Simulation summary

Task: estimate the PET-OMat-S (machine-learned potential) result for CrMoC$_{2}$S$_{2}$ (P2/m, No. 10).
Answer: atomic volume 13.4 Å³ per atom

Q: What does DFT (PBE) give for Sn$_{4}$AuPdSb$_{4}$ (C222, No. 21)?
A: The atomic volume is 26.6 Å³ per atom.